With r2SCAN, we obtain for orthorhombic V4AlB5 in Amm2 (remark: doubtful: the cell and its end members may not have kept one structure) an enthalpy of mixing ΔH_mix from the Cmcm end members V2B3 and V2Al3 of 87.04 meV/atom.